First-principles data

Task: estimate the DFT-HSE06 result for C on O's site in β-Ga2O3 [C2/m] (on the O site with 3 Ga neighbours at a mean 1.91 Å, net spin 1 μB at charge +3 and 0 μB at charge +2, in a metastable form at charge +2) (remark: it has rearranged away from the named sites; one charge is never the lowest (negative U); from an extrapolated curve; such barriers missed their lab check, and real ones can be far lower).
Answer: height of the crossing point above the initial-state minimum in the configuration coordinate diagram, electron capture at q = +3 0.00 eV